DFT results

formula & case & theory & remark & reverse H/D kinetic isotope effect at 125 °C & reverse H/D kinetic isotope effect at 400 °C \\
\hline
regular O atom near the interface of SiO2 on Si0.75Ge0.25(001) strained to Si & 0.5 Å into the amorphous SiO2 from interface 2, total charge +1, reaction: H in a bond of the channel → H on the interface's O & r2SCAN + harmonic transition-state theory & one path at one site in one model; an end point may not be fully relaxed; only H's modes are counted; no tunnelling; not checked against measurements & 5.2 & 2.6 \\